First-principles data

crystal	space group	case	method	remark	result	experimental value
HfCd$_4$SiO$_8$	P2/m, #10	-	SOGGA11	-	electron effective mass 0.26 m_0	-
C$_2$As$_2$F$_{12}$N$_2$Te$_4$	P2$_1$/c, #14	-	HSE06+D3(BJ)	-	calculated band gap 2.16 eV	-
Cu$_3$Au$_4$Pt	Pmmm, #47	-	PET-OMat-S (machine-learned potential)	-	formation energy per atom -0.05 eV per atom	-
C$_2$H$_6$Se$_6$	P2$_1$/c, #14	-	HSE06+D3(BJ)	-	calculated minimum direct energy gap 0.971 eV	-
Al$_2$SbBi	R$\bar{3}$m, #166	-	PET-OMat-S (machine-learned potential)	-	atomic volume 25.0 Å^3/atom	-
Al$_2$SrBaF$_{10}$	C2, #5	-	PET-MAD-S 1.6 (machine-learned potential)	-	formation energy per atom -4.00 eV per atom	-
Cu2Ga4S6IBr	P1	at 3 GPa	hybrid DFT (HSE06)	-	atomic volume 21.2 Å^3/atom	-
RhAu8	I4/mmm	-	DFT-PBEsol	-	near-Fermi-level density of states (DOS, window half-width ≈ 0.2 eV) 0.507 states/eV per atom	-
Sn$_2$CdS$_3$	Cmcm, #63	-	DFT (r2SCAN)	doubtful: it includes the strain energy of another functional's geometry	formation energy per atom -0.50 eV per atom	-
Cs2InCl5	P4/mmm	-	DFT-PBEsol	-	atomic volume 34.8 Å^3/atom	-
AgPd$_2$Ba$_2$	C2/c, #15	at the lattice parameters of Sr$_2$Pd$_2$Ag	DFT-PBEsol	-	elastic Debye temperature θ$_D$ 188.2 K	-
HgO	P3221	+0.75% biaxial strain in the (10-10) plane	HSE06+D3	-	calculated minimum direct energy gap 2.840 eV; energy relative to the unstrained structure 0.104 meV/atom; average of the two in-plane principal stresses (tension taken as positive) 0.380 GPa	-
BaS	P63/mmc	+2.25% shear strain between [0001] and [11-20]	TPSS	-	calculated band gap 2.11 eV	unstrained BaS (Fm-3m): band gap 3.78 eV
Co$_2$RuTa	P4/mmm, #123	ε_[100] = +2.4%, uniaxial	DFT (r2SCAN)	-	atomic volume 12.8 Å^3/atom	-
Tl$_3$ZnAsSe$_4$	P1, #1	(001) plane strained biaxially by +1%	hybrid DFT (HSE06)	-	unit-cell parameter a 6.030 Å; b-axis lattice constant 7.326 Å; lattice constant c 7.291 Å; volumetric mass density 6.622 g/cm^3; mean distance to the closest neighbouring atom 2.566 Å; smallest first-neighbour distance of thallium 2.655 Å	-
AlPdNi$_2$	P4/mmm, #123	-	DFT (r2SCAN)	-	elastic modulus C$_{12}$ 168.4 GPa; elastic modulus C$_{13}$ 154.8 GPa; elastic modulus C$_{33}$ 266.0 GPa; elastic modulus C$_{44}$ 128.0 GPa; maximum local spin moment 0.435 μ_B; ν$_H$ 0.303	-
Y$_2$Ta$_3$S$_6$	R32, #155	-	PET-MAD-S 1.6 (machine-learned potential)	-	atomic volume 19.0 Å^3/atom	-
LaZrPd6	P4/mmm	-0.75% uniaxial strain along [100]	DFT-PBEsol	-	atomic volume 16.7 Å^3/atom	-
Lu4AsP3	Pm-3m	-	DFT (r2SCAN)	without LO-TO splitting	maximum zone-center phonon frequency (no LO-TO splitting) 286 cm⁻¹	-
C$_{52}$H$_{62}$Si$_2$	P$\bar{1}$, #2	-	DFT (LDA)	-	calculated band gap 0.59 eV	-
ZnPd$_3$Y$_2$Si$_4$	P$\bar{4}$m2, #115	+2% biaxial strain in (001), no Poisson relaxation	r2SCAN+D3(BJ)	-	calculated band gap 0.00 eV	-
Sb$_2$AsTe	P2/m, #10	P2/m-ordered, unlike-pair fraction 67%	PBEsol+SOC	-	calculated band gap 0.00 eV	-
Ag2InAsS4	Fmm2	-	DFT (r2SCAN)	-	volumetric mass density 4.754 g/cm^3; mean distance to the closest neighbouring atom 2.427 Å	-
C2H6N10O2	P-1	at 1.5 GPa	rVV10	-	calculated band gap 3.01 eV	-